Compound & System & Functional & Remark & Isotropic part of the manganese-55 hyperfine interaction [MHz] & A_aniso(⁵⁵Mn) (A∥ = A_iso + 2A_aniso) [MHz] \\
\hline
wurtzite GaN & Li dopant on a Ga site next to a Mn dopant on a Ga site, charge -2, spin 2, about Cs symmetry, nucleus: Mn with 4 N at 1.85 to 2.04 Å, part of the defect and with the most spin & hybrid DFT (HSE06) & transition-metal guests' couplings missed their lab check; the orbital term is left out, and may be large & -111 & -20.7 \\